Calculated properties

Q: What does HSE06 give for NaSbO2 (C2/c) (remark: doubtful: it relaxed to a cell whose proportions differ from the given one's by over 8%)?
A: The heat of formation is -1.52 eV per atom.

Q: What does SevenNet-l3i5 (machine-learned potential) give for Zr3MoCo2Cu2 (P4mm) (remark: doubtful: it relaxed to a cell whose proportions differ from the given one's by over 8%)?
A: The G_VRH is 33.79 GPa, the polycrystalline Young's modulus (Hill) is 93.23 GPa, the elastic tensor component C11 is 201.7 GPa, the elastic tensor component C12 is 71.12 GPa, the elastic tensor component C13 is 114.1 GPa and the elastic tensor component C33 is 160.2 GPa.

Q: What does HSE06 give for Zr2FeIr2CoAl2 (P-4m2) (+0.5% uniaxial strain along [001])?
A: The net magnetic moment μ is 0.12 Bohr magnetons per atom.

Q: What does HSE06 give for NaAuCl4 (C2/c)?
A: The calculated E_g (direct) is 2.947 eV.